Computed values

compound & space group & method & CIE L* & a* coordinate in CIELAB color space & CIE b* & chroma in the CIE L*a*b* colour space \\
\hline
Zr$_{2}$ScTe$_{4}$ & C2/m, no. 12 & r2SCAN+rVV10 & 64 & -1 & 0.00 & 1 \\